First-principles data

ZnSe₀.₅Te₀.₅/Zn₀.₅Cd₀.₅Se heterojunction, pseudomorphic on InP(001)
functional: HSE06 with spin–orbit coupling
CBO (second layer relative to the first layer): -0.734 eV
VBO (first layer relative to the second layer): 0.547 eV
calculated band gap Eg of the first layer: 1.94 eV
calculated band gap Eg of the second layer: 1.75 eV

CdS/MgSe heterojunction, pseudomorphic on CdS(110)
functional: HSE06 with spin–orbit coupling
CBO (second layer relative to the first layer): 1.22 eV
VBO (first layer relative to the second layer): 0.211 eV
calculated band gap Eg of the first layer: 2.11 eV
calculated band gap Eg of the second layer: 3.54 eV

In₀.₁₈₇₅Ga₀.₈₁₂₅Sb/In₀.₁₂₅Al₀.₇₅Ga₀.₁₂₅Sb heterojunction, pseudomorphic on InAs(001)
functional: HSE06 with spin–orbit coupling
CBO (second layer relative to the first layer): 0.469 eV
VBO (first layer relative to the second layer): 0.345 eV
calculated band gap Eg of the first layer: 0.439 eV
calculated band gap Eg of the second layer: 1.25 eV

Al₀.₁₂₅Ga₀.₈₇₅As/Al₀.₆₂₅Ga₀.₃₇₅As₀.₁₈₇₅P₀.₈₁₂₅ heterojunction, pseudomorphic on GaAs(001)
functional: HSE06 with spin–orbit coupling
CBO (second layer relative to the first layer): -0.167 eV
VBO (first layer relative to the second layer): 0.548 eV
calculated band gap Eg of the first layer: 1.44 eV
calculated band gap Eg of the second layer: 1.82 eV

β-Al₀.₂₅Ga₁.₇₅O₃/β-Al₀.₇₅In₀.₂₅GaO₃ heterojunction, pseudomorphic on β-Al₀.₂₅Ga₁.₇₅O₃(2̄01)
functional: a dielectric-dependent hybrid with spin–orbit coupling
CBO (second layer relative to the first layer): 0.337 eV
calculated band gap Eg of the first layer: 5.31 eV
calculated band gap Eg of the second layer: 5.57 eV

Ge/Si₀.₅Ge₀.₅ heterojunction, pseudomorphic on Si₀.₂₅Ge₀.₇₅(001)
functional: HSE06 with spin–orbit coupling
CBO (second layer relative to the first layer): -0.293 eV
VBO (first layer relative to the second layer): 0.415 eV
calculated band gap Eg of the first layer: 0.704 eV
calculated band gap Eg of the second layer: 0.826 eV

In₀.₀₆₂₅Al₀.₈₇₅Ga₀.₀₆₂₅As₀.₆₈₇₅Sb₀.₃₁₂₅/Al₀.₉₃₇₅Ga₀.₀₆₂₅As heterojunction, pseudomorphic on In₀.₂₅Al₀.₇₅As(001)
functional: HSE06 with spin–orbit coupling
CBO (second layer relative to the first layer): -0.145 eV
VBO (first layer relative to the second layer): 0.418 eV
calculated band gap Eg of the first layer: 1.55 eV
calculated band gap Eg of the second layer: 1.82 eV

In₀.₈₁₂₅Al₀.₁₈₇₅As₀.₀₆₂₅P₀.₉₃₇₅/InP heterojunction, pseudomorphic on InP(001)
functional: HSE06 with spin–orbit coupling
CBO (second layer relative to the first layer): -0.221 eV
VBO (first layer relative to the second layer): -0.0241 eV
calculated band gap Eg of the first layer: 1.63 eV
calculated band gap Eg of the second layer: 1.38 eV